orthorhombic CaZn₃O₄(010) (Amm2, orthorhombic), 7.8 Å film / PBEsol+D3(BJ) (remark: doubtful: it includes the strain energy of another functional's geometry) / surface energy 2.6 J/m²
B2 SiCo(110), 9.8 Å film / r²SCAN (remark: doubtful: it includes the strain energy of another functional's geometry) / surface energy 1.2 J/m²
tetragonal YRu₂Si₂(100) (I4/mmm, tetragonal), 8.3 Å film / GGA-PBE (remark: doubtful: it includes the strain energy of another functional's geometry) / surface energy 2.2 J/m²
trigonal CdNiO₂(112̄0) (P3m1, trigonal), 8.1 Å film / LDA / surface energy 0.7 J/m²
ZnAl2 (Immm), (001) surface, 8.5 Å film / PBE+D3 (remark: doubtful: it includes the strain energy of another functional's geometry) / surface energy 1.3 J/m²
hexagonal LiCl (lithium chloride) (P6₃mc, hexagonal), (101̄0) slab, 10.2 Å film / r²SCAN (remark: doubtful: it includes the strain energy of another functional's geometry) / surface energy 0.3 J/m²
orthorhombic TiTaN(100) (Cmmm, orthorhombic), 14.0 Å film / GGA-PBE / surface energy 2.2 J/m²
L12 Pd3Sn (Pm-3m), (111) surface, 11.5 Å film / GGA-PBE (remark: doubtful: it includes the strain energy of another functional's geometry) / surface energy 1.1 J/m²
orthorhombic MgSiN2 (Pna21), (100) surface, 13.3 Å film / PW91 (remark: doubtful: it includes the strain energy of another functional's geometry) / surface energy 1.9 J/m²
4H-elemental silver(101̄0), 4.9 Å film / EAM (force field) / surface energy 0.7 J/m² [measured: Ag (Fm-3m): mean surface energy 1.14 J/m² (crystal-vapour)]
Nb2AsP (Pc), (010) surface, 4.8 Å film / GGA-PBE / surface energy 1.7 J/m²
NiFe (R-3m), (11-20) surface, 8.7 Å film / EAM (force field) / surface energy 1.9 J/m²
hexagonal AlCu(112̄0) (P6̄m2, hexagonal), 5.6 Å film / GGA-PBE / surface energy 1.1 J/m²
CuBi2 (I4/mcm), (101) surface, 11.0 Å film / GGA-PBE (remark: doubtful: it includes the strain energy of another functional's geometry) / surface energy 0.3 J/m²
orthorhombic Fe₃CoB₂(110) (Fmm2, orthorhombic), 7.2 Å film / CHGNet 0.3.0 (machine-learned potential) / surface energy 1.5 J/m²
monoclinic MgGeO₃ (magnesium metagermanate) (C2/m, monoclinic), (100) slab, 18.5 Å film / r²SCAN (remark: doubtful: it includes the strain energy of another functional's geometry) / surface energy 0.4 J/m²